SevenNet-l3i5 (machine-learned potential) gives Al3Ni2Ru (P4/mmm) (remark: without LO-TO splitting) a highest-frequency Γ mode without LO–TO splitting of 342 cm⁻¹.
PET-OMat-S (machine-learned potential) gives Ni2FeTa (Amm2) (remark: without LO-TO splitting) a highest-frequency Γ mode without LO–TO splitting of 272 cm⁻¹.
EAM (force field) predicts that FePd8 (I4/mmm) (remark: without LO-TO splitting) has a highest-frequency Γ mode without LO–TO splitting of 202 cm⁻¹.
r2SCAN+D3(BJ) predicts that C13H12N2O2 (P-1) (external pressure of 2 GPa) (remark: without LO-TO splitting) has a highest-frequency Γ mode without LO–TO splitting of 3234 cm⁻¹.
r2SCAN gives AuAgIr4Y6 (I4/mmm) (remark: without LO-TO splitting) a highest-frequency Γ mode without LO–TO splitting of 196 cm⁻¹.
MACE-MPA-0 (machine-learned potential) predicts that Sc3MgS (Cmmm) (remark: without LO-TO splitting) has a highest-frequency Γ mode without LO–TO splitting of 428 cm⁻¹.
r2SCAN predicts that UCsO3Br (P21/m) (+2% strain applied along the [010] axis) (remark: without LO-TO splitting) has a highest-frequency Γ mode without LO–TO splitting of 843 cm⁻¹.
PET-OMat-S (machine-learned potential) predicts that VTiTa2C3 (Cm) (remark: without LO-TO splitting) has a highest-frequency Γ mode without LO–TO splitting of 700 cm⁻¹.
PBEsol gives HgBe2Te3 (Imm2) (remark: without LO-TO splitting) a highest-frequency Γ mode without LO–TO splitting of 461 cm⁻¹.
MACE-MPA-0+D3(BJ) (machine-learned potential) gives Mg5HgS4Te2 (P3m1) (remark: without LO-TO splitting) a highest-frequency Γ mode without LO–TO splitting of 371 cm⁻¹.
PET-OMat-S (machine-learned potential) gives Al12WNb2 (Cm) (remark: without LO-TO splitting) a highest-frequency Γ mode without LO–TO splitting of 390 cm⁻¹.
SevenNet-l3i5 (machine-learned potential) gives CoAu4Zr5 (P4/mmm) (remark: without LO-TO splitting) a highest-frequency Γ mode without LO–TO splitting of 158 cm⁻¹.